r2SCAN meta-GGA gives Hf2AlSi (space group Amm2) a resistivity times mean free path along worst axis of 18.6 ×10⁻¹⁶ Ω m². r2SCAN meta-GGA gives SnCu3Pd4 (space group P4/mmm) a resistivity times mean free path along worst axis of 14.8 ×10⁻¹⁶ Ω m².